Computed values

At the PBE+U level, Mg4ScCrO7 (space group P63/mmc) shows a ΔEf of -3.0 eV/atom. According to PET-OMat-S (machine-learned potential), HfV3Si8 (space group Amm2) (under uniaxial strain of -0.75% in the [001] direction) has a V/N of 14 A^3/atom.